DFT results

transition-state theory on rev-vdW-DF2//r²SCAN+rVV10 gives the reaction H2(g) + CH3* → H* + CH4(g) (exchange with a surface group; the molecule's H atom bonds to the surface group's C atom, and the rest of the molecule stays on the surface) at a surface In atom on otherwise pristine InP(001)-2×4 in the mixed-dimer model (co-adsorbed H on an adjacent P, slab supercell with 2.77 nm² surface area per side) (remark: not checked against measurements) a log10 of the rate of crossing the barrier in s⁻¹ (from the gas at 1 Torr, per free site, 400 °C) of -9.2, a log10 of the rate of crossing the barrier in s⁻¹ (from the gas at 1 Torr, per free site, 550 °C) of -6.8 and a log10 of the rate of crossing the barrier in s⁻¹ (from the gas at 1 Torr, per free site, 700 °C) of -5.1. rev-vdW-DF2 predicts that atomic Br adsorbed on Al/Sc-terminated Al3Sc(111) precovered with 13.8 Al per nm² (1.16 nm² cell) (remark: this method missed its lab check on clean surfaces) has an adsorption energy (negative if bound) of -3.19 eV and a change in adsorption energy from the clean surface (positive if weaker) of 0.36 eV. HSE06 on r²SCAN+rVV10 geometries predicts that an unsupported (001) nanosheet comprising 4 cationic layers of orthorhombic Pca21-HfO2 (polar axis [001], (1×2) surface cell of 52 Å², 1 O²⁻ per cell transferred from the P− to the P+ surface, signs refer to the as-cut polarization) (remark: not checked against measurements) has an energy of the crystal that it was cut from relative to the bulk monoclinic (P21/c) phase of 72.4 meV per cation. r²SCAN+rVV10 gives a rearranged form of amorphous SiO2 with OH (1.45 nm² slab cell) (remark: one patch of a glass that a learned potential made) a highest occupied level of the slab's upper half (relative to vacuum) of -8.07 eV and a lowest unoccupied level of the slab's upper half (relative to vacuum) of -1.61 eV. rev-vdW-DF2 gives CCHCHCHCCHC* dissociation to CCHCCHCHCC* + H* at the (10-11) surface of ruthenium (remark: not checked against measurements) a reaction energy (each species adsorbed separately) of 0.11 eV. rev-vdW-DF2 predicts that a 3-layer stack of MoS2 in AbA BcB CbC stacking (sites lettered from the bottom, anions in capitals) (remark: not checked against measurements) has a mean electrostatic potential at layer 2's atoms minus layer 1's (from the bottom) of -53.0 mV and a mean electrostatic potential at layer 3's atoms minus layer 2's (from the bottom) of -10.2 mV. r²SCAN+rVV10 gives tetragonal (P42/nmc) HfO2 with Nd on 6.25% of the cation sites and compensating vacancies on 1.56% of the O sites (clamped to the polar phase's (111) plane at +2% biaxial strain, in its own lowest orientation, one quasi-random Hf30Nd2O63 cell) (remark: this method missed its lab check; the tetragonal cell is distorted, and is tetragonal only on average) a mean static permittivity (at fixed strain) of 29.3, a static permittivity normal to the film (at fixed strain, with its fourfold axis at about 55° to the film's normal) of 24.1, a lowest principal static permittivity (at fixed strain) of 22.1, a middle principal static permittivity (at fixed strain) of 27.1 and a highest principal static permittivity (at fixed strain) of 38.9. ωB97M-V//ωB97X-D3(BJ) gives the gas-phase dissociation YFCl2⁺ → YFCl + Cl⁺ (remark: not checked against measurements) a dissociation energy at 0 K of 7.81 eV. LAK + Landauer transport predicts that W at the Σ3 (111)[1-10] STGB of Mo (bcc) (sitting substitutionally on Mo positions, solute excess counted as 5.82 solute atoms per nm²) (remark: the same calculation in r2SCAN missed its lab check on pure metals' clean boundaries; the solute hardly binds there; the solute's site lies off the boundary plane; may not be converged) has a specific resistance added to the clean boundary's of 0.047 fΩ m², a specific resistance of 0.854 fΩ m², a mean electron reflection probability of 49.8 % and a Landauer conductance per area of 0.5836 ×10¹⁵ S/m². r²SCAN + Boltzmann transport with a constant mean free path predicts that TaNi3 (No. 11) (structure optimized with r2SCAN, axes chosen so that c > b > a) (remark: not checked against measurements) has a transverse orbital magnetoresistance Δρ/ρ (averaged over three axes, with field times mean free path at 100 T nm) of 1.2 %, a transverse orbital magnetoresistance Δρ/ρ (averaged over three axes, with field times mean free path at 1000 T nm) of 44 %, a longitudinal orbital magnetoresistance Δρ/ρ (averaged over three axes, with field times mean free path at 100 T nm) of 0.56 % and a longitudinal orbital magnetoresistance Δρ/ρ (averaged over three axes, with field times mean free path at 1000 T nm) of 16 %. HSE06 on r²SCAN geometries predicts that slip by 1/2[1-10] on the (111) plane in GaAs (No. 216) (on the shuffle plane, slip plane stretched equibiaxially by 2%) (remark: not checked against measurements; the cell has little or no gap) has a unstable stacking fault energy (relaxed only along the normal) of 1375 mJ/m². rev-vdW-DF2 gives the AlH2Cl adsorbate on the Al/Ni-terminated NiAl(110) facet (remark: this method missed its lab check) an adsorption energy (negative if bound) of -1.97 eV and a formation energy (against Al(s), HCl(g) and H2(g)) of -2.16 eV. PBEsol on r²SCAN geometries predicts that Fe diffusing by the vacancy mechanism in RuAl (No. 221) (on the Al sublattice, in a pair with one Al vacancy) (remark: not checked against measurements; the vacancy wasn't relaxed in its final electronic state) has a solute-vacancy binding energy (positive if they attract) of -0.06 eV. r²SCAN + T-matrix and Boltzmann transport predicts that As on N's site in beta-Si3N4 (P63/m) (6h N site, neutral, As relaxed off the site, 1e20 defects/cm³, averaged over directions) (remark: this method missed its lab check; may not be converged in the phonon mesh; this method makes the pure crystal's conductivity far too high) has an added thermal resistivity at 300 K of 8.7 m K/kW. PW6B95-D3(BJ)//ωB97X-D3(BJ) gives the gas-phase reaction Hf(CH3)2Cp2 + Si(OH)2(OSiH3)2 → Hf(OSi(OH)(OSiH3)2)(CH3)2Cp + CpH (second reactant: a molecular model of a geminal silanol; surface modeled: silica) (remark: not checked against measurements) a reaction enthalpy at 298 K of -8.9 kJ/mol. RPBE on rescaled PBEsol geometries gives the step running along the [1-10] direction on the (110) facet of WSi2 (C11b structure, unreconstructed, one layer high, from the vicinal (3 3 -2) surface with terraces 11.7 Å wide, lowest-energy edge termination in PBEsol at midway chemical potentials, whose least coordinated atom is Si with 5 neighbours, with 1 more Si atom per period than the crystal and its terraces would have) (remark: rough, as it depends on the slab's thickness; such dipoles came out smaller than the few measured ones) a step dipole moment per period (positive if it lowers the work function) of -0.096 D. r²SCAN+rVV10 gives tetragonal (P42/nmc) Hf0.5Zr0.5O2 with Gd on 6.25% of the cation sites and compensating vacancies on 1.56% of the O sites (stress-free, one quasi-random Hf15Zr15Gd2O63 cell) an effective coordination number of O of 3.4 and a mean bond length of O of 2.154 Å. ωB97M-V/C-PCM//B3LYP-D4 predicts that the aqueous cleavage of the Sn-O bond of Sn(CH3)(OH)2-OSn(OH)2CH3 (a cluster model of a tin-oxo resist) by HO2⁻ (keeping its O-O bond) (1 M etchant, 3 more waters treated explicitly, bond from the metal to the incoming group forms first) (remark: this method missed its lab check; rough, as its top isn't a saddle; the metal has fewer neighbors than in many solids, so may react far more easily than its film; the metal may hold too few waters; ωB97M-V's barriers on metals are below measured ones; forms with a further bridge, which can be much lower, were left out) has a Gibbs energy barrier at 25 °C (largest rise from the reactants or any minimum reached first) of 44.7 kJ/mol and a log10 of the Eyring rate per bond in s⁻¹ (25 °C, 1 mol/L of etchant) of 5.0. r²SCAN+rVV10 predicts that the band of the symmetric Si-H stretch of SiH3 bonded to Si (2 modes per cell) at the reacting site after the step Si2H6(g) → SiH3* + SiH3* (at an adatom and the nearest rest atom (bare Si and bare Si)) on clean Si(111)-2×2 with adatoms (1.5 nm² per periodic cell) (remark: the product may have lower forms) has a harmonic wavenumber of the band's lowest mode of 2188 cm-1 and a harmonic wavenumber of the band's highest mode of 2199 cm-1. ωB97M(2)//PBE0-D3(BJ) gives the gas-phase reaction SiMe2(OMe)2 + HF → SiMeF(OMe)2 + CH4 a reaction enthalpy at 298 K of -156.4 kJ/mol. rev-vdW-DF2//r²SCAN+rVV10 gives 2,2,6,6-tetramethyl-3,5-heptanedione (enol) adsorbed on clean TiN(100) (in-plane cell area 1.78 nm²) (remark: not checked against measurements) a molecular adsorption energy (negative if bound) of -1.81 eV. r²SCAN predicts that an O atom (bonded to 1 In and 3 Zn at 1.96 to 2.13 Å) (the lower in coupling of 2 such) in In-Zn-O in the amorphous phase (In:Zn at. ratio 1:3) (melt-quench model no. 4, without defects) (remark: such values missed their lab check; a learned potential made the glass) has a quadrupole coupling C_Q of ¹⁷O of -3.65 MHz and a field-gradient asymmetry η of 0.52. HSE06 on r²SCAN geometries predicts that a Zn atom (bonded to 4 O; 3.36 Å from the defect) at an O vacancy holding one H (charge +1; as H on metal; the missing O was bonded to 1 In and 3 Zn; nearest metals Zn at 1.9 Å, In at 1.9 Å, Zn at 2.0 Å, Zn at 3.1 Å and Zn at 3.2 Å) in low-density a-InGaZnO4 model with ρ = 4.75 g·cm⁻³ (remark: such values missed their lab check; a learned potential made the glass) has a quadrupole coupling C_Q of ⁶⁷Zn of -23.6 MHz. r²SCAN predicts that an O vacancy (charge +1; the missing O was bonded to 1 In and 2 Zn; nearest metals Zn at 1.6 Å, Zn at 1.7 Å, Zn at 2.7 Å, In at 3.0 Å and In at 3.1 Å) in a-InGaZnO (In:Ga:Zn = 1:1:4) (remark: not checked against measurements; a learned potential made the glass; it may ionize in a larger cell; this form is never the stable one in HSE06) has a standard deviation of the whole ESR pattern from In, Ga and H hyperfine splittings of 9.8 mT, a standard deviation of the whole ESR pattern from In, Ga and H hyperfine splittings (without the nucleus that adds most) of 7.5 mT and a participation ratio of the spin (as a share of a cell of about 160 atoms) of 0.056. ωB97M-V//ωB97X-D3(BJ) predicts that gaseous AlMe3(AsH3) (name: (arsine)trimethylaluminium) has a change in the cation's energy on relaxing from the neutral's geometry of -0.96 eV. transition-state theory on r²SCAN+rVV10 predicts that the reaction Si-O + H2O → Si-OH + H-O of one molecule with one Si-O bond in CaMgSi2O6 (amorphous) (one scissile bond of 1.7 Å selected for a low-lying transition state, with 5 O around the target Si and 2 Si around the leaving O, whose other bond is at 126° to it) (remark: not checked against measurements; a learned potential made the glass; other bonds change too; the search is unsure in glasses with a metal; includes the molecule's move from another atom, where it may react more easily; no tunnelling or back reaction) has a log10 of the rate constant in s⁻¹ (once the molecule is beside the bond, 400 °C) of 10.6 and a log10 of the rate constant in s⁻¹ (once the molecule is beside the bond, 900 °C) of 11.7. r²SCAN+rVV10 gives a surface Rh atom (bonded to H and 9 Rh; level with the adsorbate-free surface's top heavy atom; one of 2 alike) beside reacted CH2 (split into CH (on Rh) and H (on Rh)) on Rh(111) (clean surface) (adsorbed at a surface density of 1.01 × 10¹⁴ per cm²) (remark: other products may be lower) a bond length Rh-H of 1.85 Å, a shortest bond length Rh-Rh of 2.62 Å and a longest bond length Rh-Rh of 2.76 Å. ωB97M-V/SMD//B3LYP-D4 predicts that the first transition state in the aqueous cleavage of the Si-C bond of SiF3-CH2SiH3 (a cluster model of SiC or SiCO) by acid hydrolysis with H3O⁺ (3 further explicit waters, etchant at 1 mol/L, associative path; at this point: Si-O forms) (remark: the vibrations don't confirm a saddle) has a Si-C Wiberg bond order (bond to the leaving group) of 0.83, an intrinsic atomic orbital charge on the central Si of 2.01 e, an intrinsic atomic orbital charge on the leaving C of -1.15 e and a Si-O Wiberg bond order (forming bond) of 0.06. transition-state theory on optB88-vdW//r²SCAN+rVV10 predicts that the reaction O-H* + Ru(EtCp)(dmpd) → O-Ru(EtCp)* + Hdmpd (Ru(EtCp)(dmpd) = (2,4-dimethylpentadienyl)(ethylcyclopentadienyl)ruthenium) on amorphous Al2O3 surface with an OH density of 7.2 nm⁻² (at a gas pressure of 10 Pa, in a 1.11 nm² simulation cell) (remark: r2SCAN+rVV10 missed its lab check on sticking probabilities; crowded by its periodic images; one patch of a glass that a learned potential made; the slab has a lower form) has a Arrhenius activation energy of the reaction from the adsorbed state (250 °C) of 1.18 eV, a log10 of the rate constant of the reaction from the adsorbed state in s⁻¹ (250 °C) of 0.3, a log10 of the reverse rate constant in s⁻¹ (250 °C) of 9.1 and a log10 of the reaction probability per collision (250 °C) of -5.4. rev-vdW-DF2 predicts that the SiH3F adsorbate on a Si/Ti-terminated (131) slab of C54-type TiSi2 (bulk axes a < b < c) has a shortest bond from adsorbate Si to surface Ti of 2.62 Å, a shortest bond from adsorbate Si to surface Si of 2.84 Å, a shortest bond from adsorbate H to surface Ti of 1.83 Å, a F-Si bond length within the adsorbate of 1.64 Å and a longest Si-H bond length within the adsorbate of 1.66 Å. r²SCAN+rVV10 gives a Ru atom (bonded to 4 O) of intact adsorbed RuO4 on Ir(111)-(2×2)-O (θ = 1/4, fcc sites) (adsorbed at a surface density of 0.98 × 10¹⁴ per cm²) (remark: a bond of the surface opens) a shortest bond length Ru-O of 1.67 Å, a longest bond length Ru-O of 1.84 Å and a height above the adsorbate-free surface's top heavy atom of 1.5 Å. ωB97M-V/SMD//B3LYP-D4 predicts that Si-O bond breaking by H2F3⁻(aq) in SiO2 modeled as a Si(OSiH3)(OH)2-OSiH3 cluster (3 additional explicit water molecules, 1 M etchant, associative mechanism) (remark: this method missed its lab check) has a Gibbs energy barrier at 25 °C (largest rise from the reactants or any minimum reached first) of 48.3 kJ/mol, a log10 of the Eyring rate per bond in s⁻¹ (25 °C, 1 mol/L of etchant) of 4.3 and a log10 of the second-order Eyring rate constant per bond in L mol⁻¹ s⁻¹ (25 °C, dilute limit) of 4.3.